Calculated properties

Compound & Theory & Electron vd at breakdown [10⁷ cm/s] \\
\hline
16 µm of 3C-C, doped to 4e15 cm⁻³ & PBE electron-phonon scattering with PBE bands corrected to HSE06, in an energy-diffusion equation & 1.78 \\
20 µm of 2H-AlGaN2, doped to 1.2e16 cm⁻³ & PBE electron-phonon scattering with PBE bands corrected to HSE06, in an energy-diffusion equation & 0.886 \\
2.5-µm-thick AlGa3P4 layer doped at 8 × 10¹⁵ cm⁻³ & PBE phonon scattering with HSE06-matched bands in an energy-diffusion equation & 0.663 \\
0.5-µm-thick AlGa2InAs4 layer doped at 1 × 10¹⁵ cm⁻³ & PBE phonon scattering with HSE06-matched bands in an energy-diffusion equation & 0.458 \\
5 × 10¹⁶ cm⁻³ doped 4H-BN with a thickness of 10 µm & PBE electron-phonon scattering with PBE bands corrected to HSE06, in an energy-diffusion equation & 0.916 \\
10 um 3C-SiC with 5E15/cm3 doping & PBE electron-phonon scattering with PBE bands corrected to HSE06, in an energy-diffusion equation & 1.44 \\
20 um 4H-BAs (dopant conc. 3.7E+15 cm-3) & PBE electron-phonon scattering with PBE bands corrected to HSE06, in an energy-diffusion equation & 0.866 \\
1.1-µm-thick Al3InP4 layer doped at 1 × 10¹⁵ cm⁻³ & PBE phonon scattering with HSE06-matched bands in an energy-diffusion equation & 0.661 \\